Simulation summary

Crystal	Symmetry	Functional	Reflectance at 450 nm [%]	Reflectance at 550 nm [%]	Reflectance at 633 nm [%]	Reflectance at 650 nm [%]
Th3Al2	P4/mbm, no. 127	r2SCAN meta-GGA	72	69	69	69
LaNiSn	Pnma	r2SCAN meta-GGA	49	47	46	47
Pd8Cu2Si	C2/m	r2SCAN meta-GGA	58	61	63	63
LaCuSb	P-6m2, no. 187	r2SCAN meta-GGA	39	37	46	48
Sc2BiTe	R3m, no. 160	r²SCAN+rVV10	37	40	42	42
Pd5Al2Ge	Pbam, no. 55	r2SCAN meta-GGA	48	54	56	56
CaZnSn	P63/mmc, no. 194	r2SCAN meta-GGA	48	61	63	62
LaNi2Ge	P63/mmc, no. 194	r2SCAN meta-GGA	43	51	53	53
AgTiS2	P63/mmc, no. 194	r2SCAN meta-GGA	24	28	32	32
TiRhPt3	C2/m, no. 12	r2SCAN meta-GGA	67	65	63	63
Au2AlSn	R-3m, no. 166	r2SCAN meta-GGA	68	75	76	75
Pd5Pt4Si4	I4/m, no. 87	r2SCAN meta-GGA	49	55	56	57
TbCoSi2	Cmcm, no. 63	r2SCAN meta-GGA	40	40	43	45
HfNiSb	F-43m, no. 216	r2SCAN meta-GGA	44	37	33	31
V5Ga2C3	R-3m, no. 166	r2SCAN meta-GGA	49	48	49	49
LiEuGe2	Pnma, no. 62	r2SCAN meta-GGA	40	38	37	37